r2SCAN molecular dynamics gives the N primary knock-on atom (PKA) in Si2N2O (sinoite structure, axes c < b < a, bonded to 3 Si, 200-atom cell at 0 K, kicked along [-0.82 0.89 1], 38° from pointing at a bonded neighbour, on a line that passes 1.0 Å from the O atom 2.5 Å ahead) (remark: this method missed its lab check in oxides; from the kinematics of one head-on collision with a free atom) a minimum incident Xe ion energy to transfer the threshold displacement energy (any surviving defect) of 56.5 eV and an E_min of electrons to transfer Ed (any surviving defect) of 113 keV.